First-principles data

crystal	symmetry	case	method	remark	result
Pt6Mn5Fe	C2/m	on the lattice of Ni6Mn5Fe	HSE06	doubtful: it relaxed to a cell whose proportions differ from the given one's by over 8%	computed band gap 0.00 eV
OsPt<sub>4</sub>Ni<sub>3</sub>	#139	-	PBEsol	-	electronic density of states near the Fermi level (within about 0.2 eV) 1.557 states/eV per atom; near-E<sub>F</sub> spin polarization -28.54 %; isotropic shear modulus μ (Hill approximation) 118.2 GPa; VRH Young's modulus 310.3 GPa; second-order elastic constant C<sub>11</sub> 393.0 GPa; second-order elastic constant C<sub>12</sub> 239.5 GPa
La<sub>3</sub>Cd<sub>2</sub>Sn<sub>2</sub>	#71	-	MACE-MPA-0 (machine-learned potential)	-	isotropic shear modulus μ (Hill approximation) 20.72 GPa; VRH Young's modulus 54.00 GPa; ν<sub>VRH</sub> 0.303; longitudinal wave velocity of the polycrystalline aggregate 3.309 km/s; polycrystalline transverse sound velocity 1.758 km/s; θ<sub>D</sub> from the mean sound velocity 186.0 K
Hf<sub>6</sub>Si<sub>2</sub>BC	#12	-	r2SCAN	-	crystallographic density D<sub>x</sub> 11.40 g/cm^3; avg. NN distance r<sub>NN</sub> 2.384 Å; a-axis length 10.96 Å; lattice parameter b 3.477 Å; c lattice constant 8.788 Å; lattice parameter β (conventional cell) 90.17 degrees
Bi<sub>3</sub>Se<sub>3</sub>O	#176	-	r2SCAN	-	volume per atom 28.5 Å³/atom
Sc<sub>5</sub>Ag<sub>4</sub>Zn	#123	-4.5% strain applied along the [110] axis	PET-OMAD-S (machine-learned potential)	-	E(ε) − E(0) 10.73 meV atom⁻¹; longitudinal stress in uniaxial tension (+) or compression (−) -3.865 GPa
VIrRhCo	Pmmm	-	SevenNet-l3i5 (machine-learned potential)	-	isotropic shear modulus μ (Hill approximation) 115.7 GPa; VRH Young's modulus 299.6 GPa; ν<sub>VRH</sub> 0.295; longitudinal wave velocity of the polycrystalline aggregate 5.571 km/s; polycrystalline transverse sound velocity 3.003 km/s; θ<sub>D</sub> from the mean sound velocity 423.3 K
ordered WSe<sub>1.25</sub>Te<sub>0.75</sub>	#156	under biaxial strain of +1% in the (0001) plane	r2SCAN+D3(BJ)	-	volume per atom 22.6 Å³/atom
SrGa<sub>2</sub>P<sub>2</sub>	#194	-	PBEsol	-	second-order elastic constant C<sub>44</sub> 46.66 GPa; ν<sub>VRH</sub> 0.215; longitudinal wave velocity of the polycrystalline aggregate 5.403 km/s; polycrystalline transverse sound velocity 3.256 km/s; θ<sub>D</sub> from the mean sound velocity 383.1 K
C13H6F4O4Te	P212121	-	HSE06+D3(BJ)	-	volume per atom 11.6 Å³/atom
Si2H7NS	Cc	-	HSE06	doubtful	harmonic mean of the directional hole effective masses 1.726 mₑ
RuPd<sub>4</sub>PtSi<sub>3</sub>	#38	-	HSE06	-	volume per atom 14.1 Å³/atom
Nd<sub>2</sub>Co<sub>2</sub>Al	#71	at p = 20 GPa	PBEsol	-	magnetization M 1.11 μ_B/atom
rhombohedral RbLi2InF6 (rubidium lithium indium fluoride)	No. 148	-	SevenNet-0 (machine-learned potential)	-	isotropic shear modulus μ (Hill approximation) 11.43 GPa; VRH Young's modulus 30.20 GPa; ν<sub>VRH</sub> 0.321; longitudinal wave velocity of the polycrystalline aggregate 3.639 km/s; polycrystalline transverse sound velocity 1.867 km/s; θ<sub>D</sub> from the mean sound velocity 244.0 K
RbBiS2	R3m	-	HSE06	-	computed lowest direct band-gap energy E<sub>dir</sub> 2.411 eV
Cs<sub>2</sub>MgSi	#63	-	HSE06	-	computed band gap 0.69 eV
Zr3Ni4Si3Ge	Imm2	-1% biaxial strain in the (001) plane	r2SCAN	-	a-axis length 3.825 Å; lattice parameter b 12.63 Å; c lattice constant 6.443 Å; crystallographic density D<sub>x</sub> 7.096 g/cm^3; avg. NN distance r<sub>NN</sub> 2.441 Å; minimum first-shell coordination distance d<sub>min</sub> of Ge 2.391 Å
Sr<sub>2</sub>CN<sub>2</sub>H<sub>2</sub>	#164	-	rev-vdW-DF2	-	electron effective mass m* 0.82 mₑ
CdBe<sub>2</sub>S<sub>2</sub>Se	#160	-	r2SCAN	-	harmonic mean of the directional hole effective masses 0.499 mₑ; isotropic shear modulus μ (Hill approximation) 35.98 GPa; VRH Young's modulus 92.72 GPa; second-order elastic constant C<sub>11</sub> 113.9 GPa; second-order elastic constant C<sub>12</sub> 45.77 GPa
CoAu<sub>5</sub>In<sub>2</sub>Bi<sub>2</sub>	#156	-	r2SCAN	-	enthalpy of formation 0.06 eV atom⁻¹
NbSnPtSe<sub>6</sub>	#146	at p = 1 GPa	HSE06+D3(BJ)	-	computed band gap 0.00 eV
Mg<sub>2</sub>SnZnO<sub>4</sub>	#10	at p = 4 GPa	TM	-	volume per atom 11.0 Å³/atom
LiCu8	I4/mmm	-	WC	-	electronic density of states near the Fermi level (within about 0.2 eV) 0.288 states/eV per atom
BeCd<sub>6</sub>Se<sub>5</sub>Te<sub>2</sub>	#160	-	HSE06	-	enthalpy of formation -0.67 eV atom⁻¹
Au3AgIn3Sb2	I-4m2	-1% biaxial strain in the (110) plane	PET-OMAD-S (machine-learned potential)	-	E(ε) − E(0) 0.776 meV atom⁻¹; avg. in-plane stress (+ = tension) -0.537 GPa
chalcopyrite copper aluminum ditelluride	-	under biaxial strain of +1.5% in the (001) plane	PET-OMAD-S (machine-learned potential)	-	E(ε) − E(0) 2.257 meV atom⁻¹; avg. in-plane stress (+ = tension) 0.892 GPa
ScNi<sub>2</sub>Si<sub>3</sub>	#139	+3% strain applied along the [100] axis	HSE06	-	computed band gap 0.00 eV
Cd<sub>2</sub>Zn<sub>2</sub>S<sub>3</sub>Se	#156	-	PET-MAD-S 1.6 (machine-learned potential)	-	volume per atom 23.2 Å³/atom
Cr<sub>3</sub>FeCo<sub>4</sub>	#25	-	r2SCAN	-	electronic density of states near the Fermi level (within about 0.4 eV) 0.970 states/eV per atom; E − E(Fmm2 ordering) -0.845 meV atom⁻¹
Ni<sub>2</sub>Cu<sub>2</sub>Al<sub>3</sub>	#107	under biaxial strain of -2.4% in the (001) plane	r2SCAN	-	electronic density of states near the Fermi level (within about 0.2 eV) 0.306 states/eV per atom; E(ε) − E(0) 5.365 meV atom⁻¹; avg. in-plane stress (+ = tension) -3.156 GPa
CeLi2In	P4/mmm	+1.5% shear strain between [001] and [100]	PET-OMat-S (machine-learned potential)	doubtful: it relaxed to a cell whose proportions differ from the given one's by over 8%	E(ε) − E(0) 0.493 meV atom⁻¹; tangential stress 0.463 GPa
Rb<sub>2</sub>Ag<sub>2</sub>HfO<sub>4</sub>	#21	-	HSE06	-	computed band gap 1.98 eV